additional O atom in a-Ru$_{50}$Ti$_{50}$, in one cell, at the highest saddle of the easiest endless path, with nearby atoms Ti 1.91, Ti 1.96, Ti 2.04, Ru 2.13 Å away | r²SCAN (remark: a learned potential made the glass; no mode is imaginary here, as the unstable one also moves the host) | frequency of the lowest of three localized O vibrations with the host held fixed: 245 cm⁻¹ | O vibrational frequency (host atoms fixed, middle of three modes): 395 cm⁻¹ | highest of the three normal-mode frequencies of oxygen in a rigid host: 550 cm⁻¹
subsurface interstitial O under the Al/Ru-terminated RuAl(110) surface, the most weakly bound atom of an adsorbed layer of 10.5 O atoms/nm² (8 per cell), with the others left on the surface, most stable site up to 2.15 Å deep | rev-vdW-DF2 | frequency ν of the softest of the three localized O modes with the host held fixed: 359 cm⁻¹ | middle of the three vibrational frequencies of O (host atoms fixed): 429 cm⁻¹ | highest of the three O normal-mode frequencies in a rigid host: 468 cm⁻¹
additional O atom in a-NbN, one model cell, minimum-energy site, neighbouring Nb atoms at 2.09, 2.17, 2.19, 2.26 and 2.35 Å | r²SCAN (remark: a learned potential made the glass) | frequency of the lowest of three localized O vibrations with the host held fixed: 319 cm⁻¹ | O vibrational frequency (host atoms fixed, middle of three modes): 441 cm⁻¹ | highest of the three normal-mode frequencies of oxygen in a rigid host: 606 cm⁻¹
additional O atom in a-W$_{2}$N, in one simulation cell, at the energetically most favorable site, 2.03, 2.03, 2.10 and 2.35 Å from neighboring W atoms | r²SCAN (remark: a most stable site has a host atom moved to another place, and a lower one may have been missed; a learned potential made the glass) | frequency of the lowest of three localized O vibrations with the host held fixed: 430 cm⁻¹ | O vibrational frequency (host atoms fixed, middle of three modes): 511 cm⁻¹ | highest of the three normal-mode frequencies of oxygen in a rigid host: 542 cm⁻¹